Computed values

orthorhombic GaAlPAs in Pmm2, No. 25 | WC | E_f: -0.4 eV per atom
FePd2Se2 in Ibam, -0.8% uniaxial strain along [010] | HSE06 | density of electronic states g(E) within roughly 0.2 eV on either side of the Fermi level: 0.329 states/eV per atom | spin polarization ratio near the Fermi energy: 17.34 % | maximum spin magnetic moment on a single atom: 2.837 Bohr magnetons
triclinic CuMnGaS3 in P1, No. 1, spins up-up-down-down | TPSSh | calculated energy band gap: 1.3 eV
trigonal In4Ga2Se5S in P3m1, No. 156, +1.2% uniaxial strain along [1-100] | PET-MAD-S 1.6+D3(BJ) (machine-learned potential) | strain energy Es: 0.836 meV/atom | applied uniaxial stress (σ > 0 for tension): 0.814 GPa
hexagonal SnSi2 in P6_422, No. 181 | PBEsol (remark: doubtful) | extinction coefficient k at 193 nm: 2.406
Sr4Al6O12S in I-43m | SCAN+rVV10 | E_f: -3.3 eV per atom
orthorhombic MgHgZn2Te4 in Amm2, No. 38, -2% biaxial strain in the (010) plane | CHGNet 0.3.0+D3(BJ) (machine-learned potential) | atomic volume: 31 Å^3/atom
trigonal MgCdBe2Te4 in P3m1, No. 156 | SevenNet-l3i5+D3(BJ) (machine-learned potential) | atomic volume: 28 Å^3/atom